Simulation summary

[HSE06 ΔSCF on r2SCAN+rVV10 geometries] bare α-Al2O3(0001), surface Al atom (bonded to 3 O, and to C of the adsorbate; 0.4 Å above the adsorbate-free surface's top heavy atom) beside intact adsorbed ZnEt2, coverage 0.73 per nm² (remark: its lab check passed, but had no case like this; its calibration, in a metal, may not carry over; at best metastable, as a reacted form is lower): core-level Al 2p3/2 binding energy (from the vacuum level of the adsorbate-free surface, calibrated to one measured line) = 78.52 eV